DFT results

According to DFT-PBEsol, Ge-III has a median of the optical transition energies of 1.953 eV.